Calculated properties

orthorhombic Cu5Au (Cmmm) / LDA / average DOS within approximately ±0.2 eV of the Fermi level: 0.287 states/eV per atom
tetragonal ZrScP2 (P4/mmm), (110) surface, slab thickness = 10.5 Å / PBEsol / average DOS within approximately ±0.2 eV of the Fermi level: 0.279 states/eV per atom